DFT results

Task: estimate the HSE03 result for a neutral H interstitial in La4AsTe7 in P-4m2 (24-atom cell).
Answer: N(E) within ~0.4 eV of E_F 0.206 states/eV per atom